Calculated properties

Task: estimate the r2SCAN ΔSCF on r2SCAN+rVV10 geometries result for a surface Ta atom (bonded to H and 5 N; 0.7 Å below the adsorbate-free surface's top heavy atom; one of 2 alike) beside intact adsorbed SiH2(NEt2)2 on structurally distorted (100)-oriented cubic TaN with a bare surface (surface coverage 0.65 nm⁻²) (remark: its lab check passed, but had no case like this; the thin slab distorts; the surface is metastable, as it has a lower form; the slab is probably too thin, so it may be 0.4 eV off; its calibration, in a metal, may not carry over).
Answer: EB(Ta 4f7/2) (EF = 0, calibrated to one experimental line) 23.72 eV